Calculated properties

According to optB88-vdW//rev-vdW-DF2, formation of cyclo[CCHCHCHCHCH]* and O* from cyclo[C(O)CHCHCHCHCH]* on the Rh(100) facet (remark: the same calculation in rev-vdW-DF2 missed its lab check) has an activation energy from the adsorbed reactant of 1.55 eV.